{"compound": "CuAg3Mo2Te8", "space_group": "F222", "system": "+1% (010) biaxial strain", "method": "r²SCAN+rVV10", "maximum distance from Ag to its first-shell neighbors [Å]": 3.069, "εzz (z normal to the (010) plane) [%]": -0.637}
{"compound": "BaAg2GeSe3S", "space_group": "Cm", "system": "-0.75% (010) biaxial strain", "method": "r²SCAN", "maximum distance from Ag to its first-shell neighbors [Å]": 2.749, "εzz (z normal to the (010) plane) [%]": 0.620}